rock salt calcium selenide | GGA-PBEsol | volume per atom 25.3 A^3/atom
Sn2SiGe4C (Cm, monoclinic) | GGA-PBEsol | ΔEf 0.33 eV/atom
Ir4P4Te3S (R3, rhombohedral), +3% biaxial strain in the (0001) plane, other dimensions held | HISS | calculated minimum vertical band gap 2.610 eV | strain energy 38.19 meV/atom | average in-plane stress (tensile positive) 10.85 GPa
TiTaNbRu3 (P4mm) | MACE-MPA-0 (machine-learned potential) | bulk modulus 203 GPa
La2ScAg3 (P4/mmm, tetragonal) | WC | volume per atom 23.7 A^3/atom
YAl2 (P6/mmm) | HSE | volume per atom 20.9 A^3/atom
MgSn8 (I4/mmm), on the lattice of MgIn8 | PET-OMat-S (machine-learned potential) (remark: without LO-TO splitting) | highest Γ-point phonon frequency 160 cm-1
NbW (Fd-3m, cubic), -3% uniaxial strain along [001] | DFT-LDA | volume per atom 16.0 A^3/atom
TaPt5 (P2/m, monoclinic) | r²SCAN+rVV10 | calculated E_gap 0.00 eV
SrBa3S4 (P4/mmm, tetragonal) | GGA-PBEsol | lowest ω_opt(Γ) (< 0 if imaginary) 46.21 cm-1 | direction-averaged optical dielectric constant 4.974 | orientationally averaged refractive index in the long-wavelength limit 2.230 | optical birefringence (extraordinary minus ordinary) -0.001
SnPt3Te8 (C2/m, monoclinic) | r²SCAN+D3(BJ) | volume per atom 26.5 A^3/atom
Ba2Rh2Zn (R-3m, rhombohedral) | GGA-PBEsol (remark: doubtful: the cell's symmetry or starting geometry may have kept it from a lower structure) | DOS near EF (about ±0.2 eV) 0.825 states/eV per atom
WNi8 (I4/mmm, tetragonal) | PBEsol+SOC | DOS near EF (about ±0.2 eV) 1.210 states/eV per atom
cubic silicon hexaboride | HSE | calculated minimum vertical band gap 1.070 eV; vs observed: SiB6 (Pnnm): band gap = 0.5 eV (approximate)
Ag2HgSnSe4 (I-42m, tetragonal) | SevenNet-l3i5 (machine-learned potential) | G_VRH 11.35 GPa | Young's modulus E in the Hill approximation 31.27 GPa | second-order elastic constant C11 51.41 GPa | second-order elastic constant C12 38.66 GPa | second-order elastic constant C13 37.29 GPa | second-order elastic constant C33 52.04 GPa
Ru4Al3Sn (Im-3m, cubic) | SCAN | DOS near EF (about ±0.4 eV) 0.659 states/eV per atom
Ga4BP5 (I-4m2, tetragonal) | r²SCAN+rVV10 (remark: doubtful: it includes the strain energy of another functional's geometry) | ΔEf -0.37 eV/atom
Co7Ag (Fm-3m, cubic) | GGA-PBEsol (remark: without LO-TO splitting) | highest Γ-point phonon frequency 310 cm-1
CuPb2As3 (Cc, monoclinic) | DFT-LDA | DOS near EF (about ±0.4 eV) 0.264 states/eV per atom
Pb2ZnO3 (Immm, orthorhombic) | r²SCAN+rVV10 | volume per atom 15.3 A^3/atom
CsVS2 (C2/c, monoclinic), on the lattice of CsVSe2 | PBEsol+SOC | magnetic moment 0.18 μ_B/atom
Cs2SrMg2S4 (C2/m), +0.8% biaxial strain in the (001) plane | PBEsol+D3(BJ) | strain energy 0.851 meV/atom | average in-plane stress (tensile positive) 0.557 GPa
KAgF6 (R-3m, rhombohedral), at 3 GPa | r²SCAN | low-frequency dielectric constant 4.7
Ga2Al2B3P7 (I-4m2, tetragonal) | HSE | calculated E_gap 1.42 eV